First-principles data

compound & space group & system & functional & remark & result \\
\hline
a-InGaZnO (In:Ga:Zn = 3:1:2) with one O atom replaced by N & - & nearest neighbors of the original O atom: Ga (1.88 Å), Zn (1.98 Å), In (2.11 Å), In (2.27 Å), EF = EC, vs. ½N2 and ½O2 & DFT-r2SCAN & a learned potential made the glass; not checked against measurements, and a related check on crystals missed; a single hole may be bound too weakly; one site in one model; may include the glass's own relaxation; a lower form of another sort isn't counted & formation energy at charge 0 4.76 eV \\
low-density a-InGaZnO4 (4.75 g/cm³) with interstitial O & - & averaged over sites, Fermi level at EC, chemical potential from ½O2 & HISS & a learned potential made the glass; not checked against measurements, and a related check on crystals missed & formation energy at charge 0 0.79 eV; formation energy at charge -2 -2.05 eV \\
self-trapped holes (peroxide, charge state +2) in amorphous In-Ga-O (In:Ga = 2:1) & - & at most a few Å from an O site at E_VBM, starting coordination 3 × In (r = 2.02, 2.07, 2.14 Å), μe at the CBM, vs. the perfect film & DFT-HSE06 & a learned potential made the glass; not checked against measurements, and a related check on crystals missed; one site in one model & formation energy at charge +2 2.81 eV \\
extra H atom at an interstitial site near the amorphous HfO2/amorphous InGa3Zn2O8 interface & - & site in a-InGa3Zn2O8 at 1.4 Å from interface no. 1, bound to 1 O in the +1 state and to 1 In plus 1 Zn in the -1 state, Fermi energy at the a-InGa3Zn2O8 valence band edge, vs. H2 molecules & DFT-HSE06 & one site in one model; not checked against measurements & formation energy of the defect with charge q = +1 -3.59 eV; formation energy of the defect with charge q = 0 2.37 eV \\
AlH(N(CH3)3) adsorbed on Al-terminated θ-CuAl2(001) & - & - & optB88-vdW//rev-vdW-DF2 & the same calculation in rev-vdW-DF2 missed its lab check & E_form using solid Al and CH4, NH3 and H2 gases as references 1.50 eV \\
SiHF/Ir(211) & - & - & optB88-vdW//rev-vdW-DF2 & the same calculation in rev-vdW-DF2 missed its lab check; some starts fell apart, so it may be short-lived & formation energy E_f with respect to gaseous HF, SiH4 and H2 -3.16 eV \\
Ti5Si3 (pentatitanium trisilicide) & P63/mcm & neutral Ti-site vacancy, rich limits from the elemental reference phases or the onset of spontaneous vacancy formation, neglecting secondary compound phases & DFT-r2SCAN & not checked against measurements & energy of formation at Ti-rich chemical potentials 2.87 eV; energy of formation at Si-rich chemical potentials 1.56 eV \\
one added water molecule (whole or as two hydroxyls) in amorphous In-Zn oxide (In:Zn = 1:3) & - & mean over sites beside voids, Fermi level at the conduction band minimum, against water vapour & HISS & a learned potential made the glass; not checked against measurements, and a related check on crystals missed; without dispersion & formation energy (charge 0, as two hydroxyls) -1.01 eV \\
oxygen interstitial defect in a-In-Ga-O, In/Ga = 1/1 & - & at a site where it rests at charge 0 as a peroxide ion, with O bonded to In at 2.19 Å, In at 2.24 Å, Ga at 2.33 Å, and O bonded to Ga at 1.87 Å, In at 2.36 Å, Fermi level at the conduction band minimum, against ½O2 & DFT-HSE06 & a learned potential made the glass; not checked against measurements, and a related check on crystals missed; one site in one model & formation energy at charge 0 1.21 eV; formation energy at charge -2 -0.40 eV \\
C-precovered Mo(110) (12.5 C per nm²) with adsorbed SiCH3 & - & surface cell area 1.12 nm² & RPBE//rev-vdW-DF2 & the same calculation in rev-vdW-DF2 missed its lab check on clean surfaces; the surface itself rearranges; the layer rearranges into a lower form than its reference; the layer has a lower arrangement that the search missed; may include a further rebuilding of the surface & formation energy E_f with respect to gaseous CH4, SiH4 and H2 -0.98 eV; change in adsorption energy relative to the clean surface (positive = weaker binding) -0.08 eV \\
N on O's site in amorphous In-Zn oxide (In:Zn = 5:1) & - & mean over sites, Fermi level at the conduction band minimum, against ½N2 and ½O2 & DFT-HSE06 & a learned potential made the glass; not checked against measurements, and a related check on crystals missed; a single hole may be bound too weakly & formation energy at charge 0 4.68 eV \\
O_i in a-Ga2O3 & - & peroxide configuration when the defect charge is 0, one O coordinated to Ga at 2.07 and 2.08 Å, the other to Ga at 1.92 and 1.96 Å, Fermi energy at the conduction band edge, relative to ½O2 & DFT-r2SCAN & a learned potential made the glass; not checked against measurements, and a related check on crystals missed; one site in one model & formation energy at charge 0 0.55 eV; formation energy at charge -2 -1.84 eV \\
surface-bound AlHF on aluminum-terminated Al3Ti(110) & - & - & r2SCAN+rVV10//rev-vdW-DF2 & the same calculation in rev-vdW-DF2 missed its lab check & formation energy referenced to solid aluminum and HF gas -2.21 eV \\
one added water molecule (whole or as two hydroxyls) in amorphous In-Zn oxide (In:Zn = 1:2) & - & at a site beside a void where it rests at charge 0 as two hydroxyls, with O bonded to Zn at 2.07 Å, Zn at 2.09 Å, In at 2.19 Å, and O bonded to Zn at 2.17 Å, In at 2.20 Å, Zn at 2.21 Å, Fermi level at the conduction band minimum, against water vapour & HSE06 (relaxed in HSE06) & a learned potential made the glass; not checked against measurements, and a related check on crystals missed; without dispersion; one site in one model & formation energy at charge 0 -0.71 eV \\
CH3NH adsorbed on the Si-terminated (10-11) surface of hexagonal MoSi2 & - & - & optB88-vdW//rev-vdW-DF2 & the same calculation in rev-vdW-DF2 missed its lab check & formation energy E_f with respect to gaseous CH4, NH3 and H2 -0.40 eV \\
Ir(CH2CHCH2)(CO) on Al/Ir-terminated IrAl(110) & - & - & RPBE//rev-vdW-DF2 & the same calculation in rev-vdW-DF2 missed its lab check & E_form using solid Ir and CH4, H2O and H2 gases as references 4.70 eV \\
N_O in amorphous In-Ga oxide (In:Ga = 3:1) & - & site: O, original coordination: 3 In (2.14, 2.19, 2.28 Å), Fermi level: CBM, reference states: ½N2 and ½O2 & DFT-HSE06 & a learned potential made the glass; not checked against measurements, and a related check on crystals missed; a single hole may be bound too weakly; one site in one model & formation energy at charge 0 4.72 eV \\
cyclic C(CH(CH2)2)CCHC(CH3)(O)CCH adsorbed on Ru(10-15) & - & - & optB88-vdW//rev-vdW-DF2 & the same calculation in rev-vdW-DF2 missed its lab check & formation energy E_f with respect to gaseous CH4, H2O and H2 8.70 eV \\
a-InGaZnO (In:Ga:Zn = 1:2:1) with one O atom replaced by N & - & site: O, original coordination: 3 Ga (1.88, 1.93, 1.98 Å), Fermi level: CBM, reference states: ½N2 and ½O2 & DFT-r2SCAN & a learned potential made the glass; not checked against measurements, and a related check on crystals missed; a single hole may be bound too weakly; one site in one model & formation energy at charge 0 4.60 eV \\
O vacancy occupied by a single H atom in amorphous In-Ga-Zn-O (In:Ga:Zn = 3:2:1) & - & site-averaged, EF at the CBM, relative to ½O2 and ½H2 & HSE06 (relaxed in HSE06) & a learned potential made the glass; not checked against measurements & formation energy at charge +1 3.10 eV \\
V_O near the GeO2/Ge(001) interface & - & depth 4.9 Å from interface 2 into amorphous GeO2, site bonded to 2 Ge, EF at VBM(Ge), relative to gas-phase O2 molecules & HISS & one site in one model; not checked against measurements & formation energy of the defect with charge q = 0 3.66 eV; formation energy of the defect with charge q = -1 5.12 eV; formation energy of the defect with charge q = -2 5.50 eV \\
Ti(C2H5)(CH3)Cl2 on Al-terminated γ-TiAl(110) & - & - & RPBE//rev-vdW-DF2 & the same calculation in rev-vdW-DF2 missed its lab check & E_form using solid Ti and CH4, HCl and H2 gases as references -0.88 eV \\
an interstitial O2 molecule in amorphous In-Ga-Zn oxide (In:Ga:Zn = 1:3:6) & - & at a site beside a void where it rests at charge 0 as a triplet O2 molecule, with O bonded to Zn at 2.32 Å, and O bonded to no metal, Fermi level at the conduction band minimum, against O2 gas & HSE06 (relaxed in HSE06) & a learned potential made the glass; not checked against measurements, and a related check on crystals missed; without dispersion; one site in one model & formation energy at charge 0 1.08 eV; formation energy at charge -1 -0.12 eV \\
N_O in amorphous Ga-Zn oxide (Ga:Zn = 1:5) & - & O site whose first shell was Zn at 1.89, 1.94, 1.96 and 2.19 Å, electron chemical potential at the CBM, atomic chemical potentials set by ½N2 and ½O2 & DFT-HSE06 & a learned potential made the glass; not checked against measurements, and a related check on crystals missed; one site in one model & formation energy at charge +1 5.32 eV; formation energy at charge -1 3.56 eV \\